Zr$_3$In$_2$C$_2$Bi$_2$ (R$\bar{3}$m, no. 166); r2SCAN+rVV10; ΔH$_f$ -0.6 eV atom⁻¹
Al$_3$MoO$_6$ (R32, no. 155); r2SCAN+U; calculated E$_g$^dir 3.06 eV; calculated E$_g$ (with SOC) 2.96 eV
BeAlB$_3$O$_7$ (C222$_1$, no. 20); HSE06; ΔH$_f$ -2.7 eV atom⁻¹
Na3VSe4 (P212121); r2SCAN+rVV10; elastic shear modulus 11 GPa; Young modulus 28 GPa
Ta$_7$Te$_4$Se$_9$ (P1, no. 1); r2SCAN+rVV10; average volume per atom 23 Å³/atom
triclinic LiAgZn₂Si₂O₆(OH)₂ (P1); r2SCAN+D4; ρ 4.16 g cm⁻³; E$_{hull}$ (compound itself excluded from the hull) 80 meV/atom
Ni$_6$In$_2$O$_9$ (R$\bar{3}$, no. 148); r2SCAN+U; bulk modulus B$_0$ 172 GPa
GdPd15SbSe31 (P1); r2SCAN+rVV10; ρ 6.74 g cm⁻³; E$_{hull}$ (compound itself excluded from the hull) 60 meV/atom; E$_{coh}$ per atom 3.65 eV atom⁻¹